We ran DFT (PBEsol) on Cd substituting for In (site 1 of 2) in GaInP$_{2}$ in P3m1 (12.5% Cd doping) and found that its lattice constant a is 7.966 Å, its lattice constant c is 6.575 Å, its mean distance from the doped site to its 4 nearest neighbours is 2.502 Å and its change in volume per atom is -0.386 %.

When Al substituting for Ge (site 6 of 7) in Ge$_{7}$C in Cm (14.3% Al doping) is calculated with DFT (PBEsol), the lattice constant a is 12.89 Å, the lattice constant b is 3.576 Å, the lattice constant c is 6.922 Å, the mean distance from the doped site to its 4 nearest neighbours is 2.525 Å and the change in volume per atom is -0.623 %.

We ran PBE+D3(BJ) on Ti2Cl3I3 in Pm and found that its lattice constant a is 6.330 Å, its lattice constant b is 5.939 Å, its lattice constant c is 6.970 Å, its density is 4.117 g/cm³, its mean distance to the nearest neighbour is 2.541 Å and its β of the conventional cell is 116.2 °.

When Hg substituting for Al (next to 4 P) in In5Al2P6As in Imm2 (1 in 4) is calculated with DFT (PBE), the lattice constant a is 4.161 Å, the lattice constant b is 4.168 Å, the lattice constant c is 41.16 Å, the mean distance from the doped site to its 4 nearest neighbours is 2.581 Å and the change in volume per atom is 1.468 %.

We ran DFT (PBE) on Hf substituting for Sc (site 3 of 3) in GaSc$_{2}$N$_{3}$ in P$\bar{1}$ (1-in-8 replacement) and found that its lattice constant a is 3.138 Å, its lattice constant b is 5.464 Å, its lattice constant c is 8.263 Å, its mean distance from the doped site to its 6 nearest neighbours is 2.212 Å and its change in volume per atom is 0.244 %.

We ran DFT (PBE) on Zn$_{2}$SSe in R3m and found that its lattice constant a is 3.947 Å, its lattice constant c is 19.36 Å, its density is 4.611 g/cm³, its mean distance to the nearest neighbour is 2.387 Å and its shortest distance between two atoms is 2.354 Å.

When Cr substituting for W (next to 6 S) in W2S3Se in P3m1 (1 in 8) is calculated with PBE+D3(BJ) (remark: doubtful), the lattice constant a is 3.171 Å, the lattice constant c is 12.25 Å, the mean distance from the doped site to its 6 nearest neighbours is 2.336 Å and the change in volume per atom is -1.143 %.

When HgCd$_{3}$Te$_{4}$ in P$\bar{4}$3m is calculated with DFT (PBEsol), the lattice constant a is 6.498 Å.

When TiN in P6$_{3}$/mmc is calculated with DFT (PBEsol), the lattice constant a is 2.911 Å and the lattice constant c is 5.068 Å.

We ran PBE+D3(BJ) on P substituting for Se in 1T-TaSe$_{2}$ (-2.25% equibiaxial strain parallel to (0001), P doping level 5.56%) and found that its lattice constant a is 3.361 Å, its lattice constant c is 6.170 Å, its mean distance from the doped site to its 3 nearest neighbours is 2.462 Å and its change in volume per atom is -0.900 %.

When Ni substituting for Pd in PdCo$_{2}$ in I4/mmm (20% Ni doping) is calculated with DFT (PBE), the lattice constant a is 2.610 Å, the lattice constant c is 10.72 Å, the mean distance from the doped site to its 12 nearest neighbours is 2.601 Å and the change in volume per atom is -2.484 %.

When Cd$_{6}$SSe$_{5}$ in R3 is calculated with DFT (r2SCAN), the lattice constant a is 7.465 Å and the lattice constant c is 21.07 Å.

When Al$_{2}$O$_{3}$ in R$\bar{3}$ is calculated with DFT (PBEsol), the lattice constant a is 4.832 Å, the lattice constant c is 13.49 Å, the density is 3.724 g/cm³, the mean distance to the nearest neighbour is 1.861 Å and the shortest distance between two atoms is 1.845 Å. Measurements on Al2O3 (phase not stated) find a density of 3.97 g/cm³ (298 K, fibers).

We ran r2SCAN+D3(BJ) on SnPtS2Se2 in Pm and found that its lattice constant a is 5.675 Å, its lattice constant b is 3.694 Å and its lattice constant c is 6.359 Å.

We ran DFT (PBE) on Cu substituting for Ni (site 4 of 4) in Ni$_{9}$PtCo$_{2}$ in P4/mmm (11.1% Cu doping) and found that its lattice constant a is 3.593 Å, its lattice constant c is 10.62 Å, its mean distance from the doped site to its 12 nearest neighbours is 2.513 Å and its change in volume per atom is 0.791 %.

We ran DFT (PBEsol) on NiCoFe in Imm2 and found that its lattice constant a is 2.444 Å, its lattice constant b is 3.515 Å, its lattice constant c is 7.459 Å, its density is 8.992 g/cm³, its mean distance to the nearest neighbour is 2.444 Å and its shortest distance between two atoms is 2.444 Å.